First-principles data

Calculations on a neutral Ga interstitial in BaGa (P63/mmc) (24-atom cell, Ba-rich) with HSE06 (remark: doubtful: it includes the strain energy of another functional's geometry) yield a ΔEf of 0.47 eV.
With BEEF-vdW, we obtain for a neutral vacancy on the Zn sublattice (VZn) (site 1 of 3) in Al3Zn4MgCa2 (No. 115) (pure-element reservoirs, 30-atom supercell) (remark: doubtful: it includes the strain energy of another functional's geometry) a ΔEf of 0.60 eV.
With PET-OMat-S (machine-learned potential), we obtain for a neutral vacancy on the Ta sublattice (VTa) in Mo2WTaN4 (No. 164) (pure-element reservoirs, 32-atom supercell) a ΔEf of 0.55 eV.
Calculations on the neutral C interstitial (C_i) in ZnLa3O (No. 74) (pure-element reservoirs, 30-atom supercell) with MACE-MPA-0 (machine-learned potential) (remark: doubtful: the cell, or its vacuum, may be too small for this result) yield a ΔEf of 0.00 eV.